Simulation summary

Calculations on Al(N(CH3)2)2(acac) adsorbed on Al-terminated NiAl(100) (acac: acetylacetonate) with rev-vdW-DF2 yield a longest C-O bond length in the adsorbate of 1.49 angstrom, a longest Al-N bond length in the adsorbate of 2.09 angstrom and a longest C-N bond length in the adsorbate of 1.48 angstrom. Calculations on the etch step *Zn + *OH + HF(g) + HF(g) → *Zn-F + HF(g) + H2O(g) (HF turning OH into H2O, with a second HF as the proton's relay) on hydroxylated wurtzite ZnO(10-10), with 3.0 terminal OH, 3.0 bridging OH and 3.0 H2O per nm² (periodic slab with a lateral area of 1.34 nm²) with r2SCAN+rVV10 (remark: not checked against measurements; a barrierless path may exist; a higher saddle may lie on the way; the saddle covers only a later part of the step; the saddle covers only part of the step) yield a reverse barrier from the adsorbed products of 0.18 eV. Calculations on an ordered monolayer of the amine C18H39N (R-NH2 → RNH2*, R = octadecyl) on bare tetragonal SrTiO3(001), TiO2-ended (Γ = 4.95 molecules nm⁻², 3/cell) with optB88-vdW on rev-vdW-DF2 geometries (remark: not checked against measurements) yield a ΔE_rxn per molecule (vs uncoated surface + gas, negative if favourable) of -3.18 eV. Calculations on the Si recoil in SiO2 (low-quartz structure, supercell of 180 atoms at 0 K, struck atom bound to 4 O and launched along [-0.41 0.18 0.24 -1], 51° from the vector to one of them, O at forward distance 1.1 Å and lateral offset 1.2 Å) with r2SCAN molecular dynamics (remark: this method missed its lab check in oxides; from the kinematics of one head-on collision with a free atom) yield an E_min of Xe ions to transfer Ed (any surviving defect) of 53.6 eV and a threshold electron energy for any lasting knock-on damage of 306 keV. With HSE06 on r2SCAN geometries, we obtain for an O atom (bonded to 1 In and 3 Zn; 2.91 Å from the defect) at an O vacancy (charge +2; the missing O was bonded to 4 In; nearest metals In at 1.7 Å, In at 2.5 Å, In at 2.7 Å, In at 2.7 Å and Zn at 3.5 Å) in amorphous indium-zinc oxide (1:1 In:Zn) (remark: such values missed their lab check; a learned potential made the glass; the structure isn't a minimum in HSE06) a ¹⁷O quadrupolar coupling constant C_Q of -4.22 MHz. With DD-r2SCAN, we obtain for manganese at the tin position in tetragonal rutile SnO2 (total magnetization (μB): 3 for q = 0, 4 for q = -1) an acceptor level (0/−) above Ev of 2.68 eV and an acceptor level (0/−) below Ec of 1.31 eV. With PBEsol on HSE06 geometries, we obtain for yttrium at the hafnium position in hafnium zirconium oxide HfZrO4 (space group Pc) (polar orthorhombic phase, Hf and Zr in alternate (001) planes, charge +1, spin 1, about C1 symmetry, nucleus: O with 2 Zr at 2.11 to 2.16 Å, 1 O at 2.29 Å and 1 Y at 2.35 Å, 4.38 Å from the atom with the most spin) (remark: a lower, rearranged state exists; the defect's images may have set the spin's place) an isotropic part of the ¹⁷O hyperfine tensor of -15.8 MHz, an axial component of the ¹⁷O hyperfine tensor, (A∥ − A_iso)/2 of -32.1 MHz, a ¹⁷O NQCC of -6.35 MHz and an integrated spin magnetization in the atom's Voronoi volume of 0.423 electrons. With DFT-r2SCAN, we obtain for a lithium interstitial in gallium arsenide GaAs (charge +1, Td symmetry, local vibrational mode: the only one, 3-fold degenerate) an ω_harm of 377 cm^-1, a harmonic vibrational frequency (64-site supercell, single k-point) of 376 cm^-1 and a harmonic vibrational wavenumber after ⁷Li → ⁶Li substitution of the defect Li atom of 404 cm^-1. With ωB97M-V/C-PCM//B3LYP-D4, we obtain for acid hydrolysis of the Ga–O bond in the Ga2O3 cluster model Ga(OH)F(H2O)-OGa(OH)2(H2O) by aqueous H3O⁺ (reactants plus 3 explicit H2O, etchant conc. 1 M, hydrolysis route) (remark: this method missed its lab check; the change with temperature is unreliable; the metal has fewer neighbors than in many solids, so may react far more easily than its film; the metal may hold too few waters; ωB97M-V's barriers on metals are below measured ones; forms with a further bridge, which can be much lower, were left out) a log10 of the per-bond transition state theory rate in s⁻¹ at 80 °C in 1 M etchant of 2.8 and a log10 of the per-bond transition state theory rate in s⁻¹ at 160 °C in 1 M etchant of 4.5. With r2SCAN with half a core hole, we obtain for an O atom (of a hydroxyl; neighbours Ga at 1.98 Å (which has 5 O), In at 2.32 Å (5 O), In at 2.34 Å (5 O); H at 0.986 Å; 0.99 Å from the defect) at interstitial H (charge +1; as a hydroxyl; nearest metals Ga at 2.4 Å, In at 2.7 Å, In at 2.8 Å, Ga at 2.9 Å and Zn at 3.0 Å) in amorphous InGaZnO_x (In/Ga/Zn molar ratio 2/1/1) (spectral broadening 1 eV, measured ZnO peak used as the energy calibration standard) (remark: not checked against measurements; a learned potential made the glass) an O K-edge XANES peak height (absolute cross section, peak 1 of 4) of 0.63 Mb, an O K-edge XAS peak cross-section (peak 2 of 4) of 0.81 Mb, an O K-edge XAS peak height (absolute cross section, 3rd of 4 peaks) of 1.82 Mb and a σ_abs at the 4th of 4 O K-edge maxima of 0.45 Mb. Calculations on gaseous Cu(hfac)(NH2)2 (hfac: hexafluoroacetylacetonate) with ωB97X-D3(BJ) yield a molecular dipole moment of 0.43 D. With PBEsol ΔSCF on r2SCAN geometries, we obtain for substitutional silicon neighboring substitutional indium in Ge (at the measured lattice, charge -1, atom: In with 1 Si at 2.52 Å and 3 Ge at 2.56 Å, part of the defect) (remark: such values missed their lab check, which had only other elements; one k-point can split like atoms by about 0.3 eV) an In 3d core-level binding energy shift relative to substitutional In on the Ge site in charge state -1 of -0.01 eV.